{"formula": "NiTi2B2", "sg": "Cmmm", "xc": "r2SCAN meta-GGA", "density of states within about 0.2 eV of the Fermi energy [states/eV per atom]": 0.611}
{"formula": "ZrTi4N4", "sg": "I4/m", "xc": "WC", "density of states within about 0.2 eV of the Fermi energy [states/eV per atom]": 0.476}
{"formula": "AgLuMg2", "sg": "F-43m", "case": "on the lattice of Mg2LaAg", "xc": "HSEsol", "density of states within about 0.2 eV of the Fermi energy [states/eV per atom]": 0.548, "mean magnitude of the group velocity on the Fermi surface [10⁵ m/s]": 6.727}
{"formula": "Fe2CaSiP", "sg": "I4mm", "xc": "LDA (VWN)", "density of states within about 0.2 eV of the Fermi energy [states/eV per atom]": 0.777}